DFT results

LAK on r2SCAN geometries run on amorphous InGaZnO4 (cooled at 270 K/ps), O atom (bonded to 1 In and 3 Zn; 2.71 Å from the defect) at an O vacancy (charge 0; the missing O was bonded to 1 In, 1 Ga and 2 Zn; nearest metals Ga at 1.5 Å, In at 1.9 Å, Zn at 2.2 Å, Zn at 2.5 Å and In at 3.5 Å) (remark: such values missed their lab check; a learned potential made the glass) finished: ¹⁷O C_Q = 1.78 MHz